DFT results

| formula | space group | system | functional | remark | result |
|---|---|---|---|---|---|
| amorphous ZrO2 on amorphous Al2O3 | - | O atom (bonded to 3 Zr at 2.08 to 2.31 Å; 5.2 Å from the defect's centre; 4.5 Å into the amorphous ZrO2 from the interface) at an O vacancy (charge +1; spin moment 1 μB; 1.7 Å into the amorphous ZrO2 from the interface) in a stack | hybrid DFT (HSE06) | one small model of the interface; includes a wider rearrangement of the stack; the carrier is trapped on other atoms nearby | intrinsic-atomic-orbital (IAO) charge of O (ground state) -0.83 e |
| gallium antimonide | F4̄3m | intrinsic-type stacking fault on the (111) plane, under 2% compressive biaxial strain in the plane, repeated every 50 Å | TASK on r2SCAN geometries | not checked against measurements; a shift away from the gap comes only from the repetition | calculated band gap narrowing 0.011 eV; valence band edge relative to the perfect crystal's 0.020 eV; conduction band edge relative to the perfect crystal's 0.009 eV |
| bare Ag(111) | - | recoil ejection of Ag from the surface, kick along the outward normal to the Ag atom, which has 9 Ag-Ag bonds to the surface and is outermost, 0.86 nm² cell at 0 K, one trajectory after a recoil of 3.86 eV | r2SCAN molecular dynamics | - | magnetic moment within the Ag's atomic spheres (at 21.95 fs) 0.00 μB; magnetic moment within the Ag's atomic spheres (at 39.99 fs) 0.00 μB; magnetic moment within the Ag's atomic spheres (at 63.16 fs) 0.00 μB; magnetic moment within the Ag's atomic spheres (at 89.05 fs) 0.00 μB; magnetic moment within the Ag's atomic spheres (at 113.88 fs) 0.00 μB; magnetic moment within the Ag's atomic spheres (at 148.77 fs) 0.00 μB |
| gas-phase reaction SiH3Me + H2O → SiH3(OH) + CH4 | - | - | PBE0-D3(BJ) | - | magnitude of the transition state's imaginary frequency 1331 cm-1; O-H distance in the transition state (breaking bond) 1.175 Å; Si-C distance in the transition state (breaking bond) 2.205 Å; C-H distance in the transition state (forming bond) 1.424 Å; Si-O distance in the transition state (forming bond) 1.892 Å |
| amorphous InGaZnO4 of low density (5.53 g/cm³) | - | Zn atom (bonded to 4 O; 3.90 Å from the defect) at an O vacancy (charge 0; the missing O was bonded to 2 In and 1 Ga; nearest metals Ga at 1.2 Å, In at 1.8 Å, In at 2.6 Å, Ga at 3.3 Å and Zn at 3.6 Å) | DFT (r2SCAN) | not checked against measurements; a learned potential made the glass; with the core hole its sign may differ | initial-state Zn 1s binding-energy shift (relative to its element's mean in the defect-free film) -0.18 eV; initial-state Zn 1s binding-energy shift (relative to the same atom without the defect) 0.09 eV |
| monoclinic zirconium dioxide | - | aluminum on the zirconium site, charge +1, spin 1, about C1 symmetry, nucleus: O with 1 Al at 2.10 Å and 2 Zr at 2.28 to 2.41 Å, with the most spin | r2SCAN on HSE06 geometries | a lower, rearranged state exists | quadrupole coupling eQVzz/h of ¹⁷O -12.6 MHz; net spin on the atom (in its Voronoi cell) 0.850 electrons |
| H₂O-based thermal ALD of ruthenium from [Ru(acac)2(CO)₂] on Ru(0001) | - | doses: 10 Pa for 2 s then 100 Pa for 10 s, with 5 s purges, acac: acetylacetonate | a mean-field microkinetic model on rev-vdW-DF2 (worse than guessing on published processes) | this model missed its lab check; the model has no sink for the precursor's carbon, so any that stays limits growth; no growth of Ru, with solid C favoured; that may be false, as this functional puts deposition too far uphill | net Ru growth per cycle (100 °C) 0.00 atoms/nm²; net Ru growth per cycle (200 °C) 0.055 atoms/nm² |
| CH₃-terminated amorphous SiO₂ (4.1 Si-CH₃ nm⁻²) | - | intact adsorbed AlEt3, coverage 0.69 per nm² | r2SCAN on r2SCAN+rVV10 geometries | one small patch, and a learned potential made the glass; at best metastable, as a reacted form is lower | shift of the vacuum level by the adsorbate (relative to the adsorbate-free surface) 0.63 eV |
| gaseous MoCl2(CO)⁺ | - | quartet, cation of: carbonyldichloromolybdenum | r2SCAN-D4//ωB97X-D3(BJ) | the doublet is spin-contaminated, so the true gap may differ much | electronic energy of the doublet relative to the quartet 0.26 eV |
| α-aluminum oxide | R3̄c | pair made of carbon on the aluminum site and an aluminum vacancy, charge +1, spin 3/2, about C1 symmetry, nucleus: O with 4 Al at 1.87 to 2.01 Å, 6.79 Å from the atom with the most spin | hybrid DFT (HSE06) | a state with opposed spins is lower; the ground state is unsure | isotropic ¹⁷O hyperfine coupling a -8.77 MHz; axial ¹⁷O hyperfine coupling b (A∥ = a + 2b) -7.64 MHz; quadrupole coupling eQVzz/h of ¹⁷O 3.20 MHz; field-gradient asymmetry η 0.62; net spin on the atom (in its Voronoi cell) 0.130 electrons; net s spin on the atom (in its PAW sphere) 0.004 electrons |
| orthorhombic Hf₀.₅Zr₀.₅O₂ thin film between (111)-oriented TiN electrodes | - | Hf atom (bonded to 5 O at 1.99 to 2.63 Å and 2 Ti at 2.94 to 3.65 Å; 2.8 Å into the orthorhombic Hf0.5Zr0.5O2 from the electrode's outer plane that the polarization points away from) in a stack | DFT (r2SCAN) | one small model of the interface; the stack's own moments are left out | Bader charge of Hf (ground state) 1.86 e; gain of electrons on the atom with a core hole (in the bands within about 1 eV of the Fermi level) 0.52 |
| a-In–Ga–Zn–O with cation ratio In:Ga:Zn = 4:2:3 | - | Zn atom (bonded to 4 O; to 5 O without the defect; 2.75 Å from the defect) at interstitial H (charge +1; as a hydroxyl; nearest metals Zn at 2.3 Å, Zn at 2.4 Å, Zn at 2.8 Å, In at 2.9 Å and Zn at 2.9 Å) | LAK on r2SCAN geometries | such values missed their lab check; a learned potential made the glass | quadrupole coupling C_Q of ⁶⁷Zn -22.7 MHz |
| dissociation of CH₂CH* into CH₂C* and H* on the Si-terminated TiSi(210) surface (lattice parameters b < c < a) | - | - | harmonic transition-state theory on optB88-vdW//rev-vdW-DF2 | the same calculation in rev-vdW-DF2 missed its lab check on barriers | log10 of the forward rate constant in s⁻¹ (200 °C) 5.1; log10 of the forward rate constant in s⁻¹ (300 °C) 6.5; log10 of the forward rate constant in s⁻¹ (400 °C) 7.6; log10 of the backward rate constant in s⁻¹ (300 °C, per site at unit coverages) 8.4 |
| MoH adsorbate on the mixed molybdenum/nitrogen termination of beta-Mo₂N(001) | - | - | rev-vdW-DF2 | - | shortest bond from adsorbate Mo to surface Mo 2.39 Å; shortest bond from adsorbate H to surface Mo 1.80 Å; Mo-H bond length within the adsorbate 2.04 Å |
| Br2 adsorbed on amorphous HfO2 with 6.7 OH per nm² | - | coverage 0.84 per nm², intact | r2SCAN+rVV10 | one small patch, and a learned potential made the glass | shortest bond from adsorbate Br to surface Hf 3.37 Å; shortest hydrogen bond (O-H···Br, from the surface's H to the acceptor) 2.66 Å; largest change in Br-Br bond length on adsorption 0.113 Å |
| acid dissociation C₂H₄N₃⁺ ⇌ C₂H₃N₃ + H⁺ in water | - | ligand, in any protonation state: 1,2,4-triazole | ωB97M-V/SMD//B3LYP-D4 with 12 explicit outer waters plus a DLPNO-CCSD(T) correction found without them | the method's mean absolute error on like measurements is 1.0 log units | pKa at 25 °C 2.5 |
| an adlayer of OH on Si-terminated TaSi2(10-12) | - | 1.53 nm² cell | optB88-vdW//rev-vdW-DF2 | not checked against measurements; the surface itself rearranges; may be far too high, as forms that rebuild the surface were set aside | mean formation energy per adsorbate (13.8 per nm², against H2O(g) and H2(g)) -1.12 eV; mean formation energy per adsorbate (17.7 per nm², against H2O(g) and H2(g)) -1.01 eV |
| surface step SiCl(ads) → Cl(ads) + Si(ads) on NbSi₂(101̄2) with Si termination | - | - | RPBE//rev-vdW-DF2 | not checked against measurements | reaction energy (each species adsorbed separately) 0.00 eV |
| aqueous cleavage of the Si-O bond of Si(OSi(OH)3)(OH)2-OSi(OH)3 (a cluster model of SiO2) by water | - | 3 further explicit waters, in pure water, associative path | LC-ωPBE-D3(BJ)/SMD//B3LYP-D4 | this method missed its lab check | Gibbs energy of the reactant complex relative to the separated reactants (25 °C) -3.7 kJ/mol; Gibbs energy of the first intermediate relative to the separated reactants (adduct, 25 °C) 75.9 kJ/mol; Gibbs energy of the second intermediate relative to the separated reactants (adduct, 25 °C) 69.8 kJ/mol; Gibbs energy of the product complex relative to the separated reactants (25 °C) 16.1 kJ/mol |
| bare Cu(100) substrate | - | ordered monolayer of the carboxylic acid C12H24O2 (R-COOH → RCOO* + ½ H2, R = undecyl) | r2SCAN+rVV10 on rev-vdW-DF2 geometries | this kind of calculation missed its lab check | packing density with the lowest energy per molecule (out of 3.94, 4.51 and 5.26) 3.94 molecules/nm² |
| tungsten | Im3̄m | free-standing (100) slab, 0.63 nm thick,, 4 atomic layers | RPBE on rescaled r2SCAN geometries | functionals differ widely on its moments | largest atomic magnetic moment 0.00 μB |
| HfZrO4 | Pc | F on O's site next to a vacancy of O, polar orthorhombic phase, Hf and Zr in alternate (001) planes, charge 0, spin 1/2, on the O site with 2 Hf and 1 Zr at a mean 2.11 Å and the O site with 2 Hf and 2 Zr at a mean 2.19 Å, about C1 symmetry, nucleus: Zr with 7 O at 2.03 to 2.30 Å, 3.56 Å from the atom with the most spin | hybrid DFT (HSE06) | not checked against measurements | quadrupole coupling eQVzz/h of ⁹¹Zr 23.6 MHz; field-gradient asymmetry η 0.51 |
| an O vacancy near the interface of amorphous Al2O3 on amorphous InGaZnO4 | - | 1.5 Å into the amorphous InGaZnO4 from interface 1, at a site bonded to 1 Ga + 2 In | HISS | one site in one model; a metastable level in HSE06; the glass itself may hold the carrier; the carrier is trapped on other atoms nearby; the same calculation in HSE06 missed its lab check | transition level above valence band of amorphous InGaZnO4 (+1/0) 3.18 eV |
| the aqueous cleavage of the Si-N bond of Si(NH2)3-NHSi(CH3)3 (a cluster model of SiCN) by HF2⁻ | - | 3 further explicit waters, etchant at 1 mol/L, associative path | PBE0-D3(BJ)/SMD//B3LYP-D4 | this method missed its lab check | Gibbs energy of the reactant complex relative to the separated reactants (25 °C) 8.1 kJ/mol; Gibbs energy of the first transition state relative to the separated reactants (Si-F forms, 25 °C) 34.4 kJ/mol; Gibbs energy of the first intermediate relative to the separated reactants (adduct, 25 °C) -18.8 kJ/mol; Gibbs energy of the second intermediate relative to the separated reactants (adduct, 25 °C) 21.9 kJ/mol; Gibbs energy of the third transition state relative to the separated reactants (H transfer, 25 °C) 22.6 kJ/mol; Gibbs energy of the third intermediate relative to the separated reactants (adduct, 25 °C) 3.5 kJ/mol |
| gaseous SiBr(NMe2)2⁺ | - | singlet, cation of: bromobis(dimethylamido)silicon | ωB97X-D3(BJ) | - | Si-Br distance 2.131 Å; Si-N distance (center to ligand) 1.649 Å; Br-Si-N angle 118 degrees; N-Si-N angle 124 degrees |
| cubic BAs | F-43m | C on B's site, with the pure elements as reservoirs | hybrid DFT (HSE06) | not checked against measurements | formation energy with Fermi level in mid gap 2.85 eV; most stable charge with Fermi level in mid gap 1 e; formation energy with Fermi level at valence band top (charge +1) 1.93 eV; formation energy with Fermi level at valence band top (charge 0) 3.49 eV |
| ZnMe2 adsorbed on bare Rh(111) | - | coverage 1.01 per nm², reacted: split into ZnCH3 (on Rh) and CH3 (on Rh), 1 Zn-C bond opened | vdW-DF2 | the same calculation in r2SCAN+rVV10 missed its lab check | reactive adsorption energy from the gas (negative if exothermic) -1.36 eV |
| a-In–Ga–Zn–O with cation ratio In:Ga:Zn = 2:1:1 | - | O atom (bonded to 1 In, 1 Ga and 1 Zn at 1.87 to 2.13 Å), defect-free, quenched sample 1 | DFT (r2SCAN) | such values missed their lab check; a learned potential made the glass | quadrupole coupling C_Q of ¹⁷O 4.90 MHz; field-gradient asymmetry η 0.26 |
| otherwise bare GaN(101̄0) | - | reaction H2(g) + CH3* → H* + CH4(g) (exchange with a surface group; the molecule's H atom bonds to the surface group's C atom, and the rest of the molecule stays on the surface) at a surface Ga atom, a neighbouring N bears H, 1.32 nm² cell | r2SCAN+rVV10 | not checked against measurements | adsorption energy before reaction (negative if bound) -0.16 eV; reaction energy (from the separated reactants to the separated products) 0.37 eV; reaction energy (from the separated reactants to the adsorbed products, before desorption) 0.04 eV; desorption energy of the gaseous product 0.33 eV |
| diamond cubic Si | Fd-3m | interstitial Fe, neutral, 2 unpaired electrons | hybrid DFT (HSE06) | from a small supercell, whose images affect the defect strongly | on-site force constant of Fe (in any direction) 5.5 eV/Å² |
| gas-phase dissociative ionization e⁻ + iPrNH2 → CH3CHNH2 + CH3⁺ + 2 e⁻ | - | parent molecule: isopropylamine | B2GP-PLYP-D3(BJ)//ωB97X-D3(BJ) | this method's mean absolute error is over its lab check's limit | thermochemical threshold energy at 0 K 13.15 eV |
| pyridine adsorbed on bare wurtzite ZnO(10-10) | - | coverage 0.75 per nm², intact | r2SCAN+rVV10 | - | adsorption energy (negative if bound) -1.52 eV |